Computed values

Task: estimate the r²SCAN+rVV10 result for monoclinic CsBi₅Fe₆O₁₇ (space group C2, no. 5).
Answer: ρ_calc 6.34 g/cc, signed distance to the hull of all other phases (positive above) 81 meV per atom and cohesive energy per atom 4.66 eV atom⁻¹

Q: What does DFT (r2SCAN) give for rhombohedral Mn₂GaC (space group R-3m, no. 166)?
A: The ρ_calc is 7.03 g/cc, the signed distance to the hull of all other phases (positive above) is 28 meV per atom, the cohesive energy per atom is 4.37 eV atom⁻¹ and the D(E_F) is 0.27 per eV per atom.
In the lab, Mn2GaC (P63/mmc) shows a density of 6.96 g/cm³ (theoretical density from lattice parameters).

Task: estimate the r²SCAN+U result for orthorhombic Be₄Al₅V₃O₁₆ (space group Pmn2₁, no. 31).
Answer: ρ_calc 3.97 g/cc and signed distance to the hull of all other phases (positive above) 2 meV per atom

Q: What does r²SCAN+rVV10 give for Y3RuSb4 (space group P4/nmm) (no spin)?
A: The ρ_calc is 6.82 g/cc, the cohesive energy per atom is 4.80 eV atom⁻¹ and the D(E_F) is 0.438 per eV per atom.

Q: What does DFT (r2SCAN) give for orthorhombic Zr₂AgSi (space group Cmcm, no. 63)?
A: The ρ_calc is 6.92 g/cc, the signed distance to the hull of all other phases (positive above) is 125 meV per atom, the cohesive energy per atom is 5.22 eV atom⁻¹ and the D(E_F) is 0.36 per eV per atom.

Task: estimate the r²SCAN+rVV10 result for InSbSe3 (space group R3m).
Answer: ρ_calc 5.45 g/cc and cohesive energy per atom 3.14 eV atom⁻¹
Experimentally, InSbSe3 (α, orthorhombic) has a density of 6.16 g/cm³.

Q: What does r²SCAN+rVV10 give for RuO(NO3)2 (space group P4bm)?
A: The ρ_calc is 3.25 g/cc, the signed distance to the hull of all other phases (positive above) is -9 meV per atom and the cohesive energy per atom is 4.15 eV atom⁻¹.

Q: What does DFT (r2SCAN) give for monoclinic rhenium dinitride (space group P2₁/c, no. 14)?
A: The ρ_calc is 13.25 g/cc, the signed distance to the hull of all other phases (positive above) is 89 meV per atom and the cohesive energy per atom is 5.67 eV atom⁻¹.

Q: What does r²SCAN+rVV10 give for orthorhombic LaMgGaTe₄ (space group Ama2, no. 40)?
A: The ρ_calc is 5.52 g/cc, the signed distance to the hull of all other phases (positive above) is 35 meV per atom and the cohesive energy per atom is 3.81 eV atom⁻¹.

Task: estimate the r²SCAN+D4 result for AgGa4GeSb3 (space group P-43m).
Answer: ρ_calc 6.01 g/cc, signed distance to the hull of all other phases (positive above) 101 meV per atom and D(E_F) 0.07 per eV per atom

Q: What does DFT (r2SCAN) give for orthorhombic Ca₄O₃ (space group Pmmn, no. 59)?
A: The ρ_calc is 2.86 g/cc, the signed distance to the hull of all other phases (positive above) is 44 meV per atom, the cohesive energy per atom is 5.12 eV atom⁻¹ and the D(E_F) is 0.13 per eV per atom.

Task: estimate the r²SCAN+U+rVV10 result for Mn2SnSiO6 (space group Pm).
Answer: ρ_calc 4.97 g/cc and signed distance to the hull of all other phases (positive above) 48 meV per atom

Q: What does r²SCAN+rVV10 give for monoclinic Ga₂GeSb (space group Cm, no. 8)?
A: The ρ_calc is 5.60 g/cc, the signed distance to the hull of all other phases (positive above) is 35 meV per atom, the cohesive energy per atom is 3.30 eV atom⁻¹ and the D(E_F) is 0.09 per eV per atom.

Q: What does r²SCAN+U give for monoclinic Ti₂GeO₅ (space group P2₁/c, no. 14)?
A: The ρ_calc is 4.32 g/cc and the signed distance to the hull of all other phases (positive above) is 34 meV per atom.

Task: estimate the DFT (r2SCAN) result for monoclinic Sr₂TaP₂ (space group C2/m, no. 12).
Answer: ρ_calc 5.02 g/cc, signed distance to the hull of all other phases (positive above) 231 meV per atom, cohesive energy per atom 4.57 eV atom⁻¹ and D(E_F) 0.49 per eV per atom

Q: What does DFT (r2SCAN) give for rhombohedral AlTa₃N₆ (space group R3, no. 146)?
A: The ρ_calc is 9.83 g/cc, the signed distance to the hull of all other phases (positive above) is 164 meV per atom and the cohesive energy per atom is 6.80 eV atom⁻¹.